{"formula": "HgZn3Se3S", "sg": "Cm", "case": "(010) surface", "xc": "r2SCAN+rVV10", "surface energy per unit area [J/m²]": 0.84}
{"formula": "NbVO4", "sg": "Cmmm", "xc": "r2SCAN", "formation enthalpy [eV atom⁻¹]": -2.79}
{"formula": "Hf2Sn", "sg": "Pnma", "case": "(013) surface", "xc": "r2SCAN", "surface energy per unit area [J/m²]": 1.58}
{"formula": "Ba7Cl2F12", "sg": "P-6", "xc": "r2SCAN", "density [g/cm3]": 5.13, "signed distance to the hull of all other phases (positive above) [meV/atom]": 2, "cohesive energy of the solid [eV atom⁻¹]": 5.33}
{"formula": "Zn7CdCu16Si7PoTe32", "sg": "P-42m", "xc": "HSEsol", "formation enthalpy [eV atom⁻¹]": -0.27}
{"formula": "Al3NaSi2F18", "sg": "P-3m1", "xc": "r2SCAN", "bulk modulus B [GPa]": 29}
{"formula": "Sn2TaTi2C2", "sg": "P-3m1", "xc": "r2SCAN", "shear modulus of elasticity [GPa]": 77.8, "Young's modulus of elasticity [GPa]": 196}
{"formula": "GdLi15CO7", "sg": "Cm", "xc": "r2SCAN", "V/N [Å³/atom]": 9.3}